rhombohedral Na2OsCl6 [No. 148], -1% biaxial strain in the (0001) plane by r2SCAN+rVV10 (remark: doubtful) → V/N 23 Å3/atom
trigonal BaRuPtO6 [No. 163] by r2SCAN → V/N 15 Å3/atom
LiNbIrAl [P-42m], -0.8% biaxial strain in the (100) plane by PET-MAD-S 1.6 (machine-learned potential) → V/N 15 Å3/atom
tetragonal Fe5CoRh2 [No. 139] by HISS → V/N 13 Å3/atom